First-principles data

Eu-doped polar orthorhombic HfO$_{2}$ (Pca2₁) with Eu on 12.5% of cation sites and charge-compensating vacancies on 3.12% of O sites (zero stress, single Hf$_{28}$Eu$_{4}$O$_{62}$ SQS, single domain, axis 1 ∥ long axis, axis 3 ∥ P (fluorite reference)) was studied in HSE06 (remark: not checked against measurements), where its elastic constant C$_{44}$ equals 80 GPa, its elastic constant C$_{55}$ equals 58 GPa and its elastic constant C$_{66}$ equals 101 GPa.